Q: What does r²SCAN give for Nb11W (space group Immm) (at 20 GPa)?
A: The longest distance from W to its first shell of neighbours is 2.751 Å and the change in volume is -8.838 %.

Q: What does r²SCAN give for Mo₃W₂Ta₃ (space group Immm) (under uniaxial strain of +0.8% in the [010] direction)?
A: The longest distance from W to its first shell of neighbours is 3.209 Å and the mean transverse strain is -0.254 %.

Q: What does r2SCAN+D3(BJ) give for W₃TaSe₈ (space group Imm2) (under uniaxial strain of +1% in the [100] direction)?
A: The longest distance from W to its first shell of neighbours is 2.548 Å and the mean transverse strain is -0.168 %.

Task: estimate the r²SCAN result for W2Pt2AlCu (space group P21/m) (remark: doubtful).
Answer: longest distance from W to its first shell of neighbours 2.968 Å